When rhombohedral LiScSeTe (#160) is calculated with r2SCAN, the V/N is 23.3 Å^3/atom.
When Sc6Sb2PS3 (C2/m) is calculated with OFR2, the DOS near E<sub>F</sub> (about ±0.4 eV) is 0.418 states/eV per atom.
We ran MACE-MPA-0 (machine-learned potential) on monoclinic Y<sub>3</sub>LuGa<sub>3</sub>B (#8) and found that its formation enthalpy is -0.47 eV per atom.
We ran PBEsol on Nb4Pt (C2/m) and found that its DOS near E<sub>F</sub> (about ±0.4 eV) is 0.841 states/eV per atom.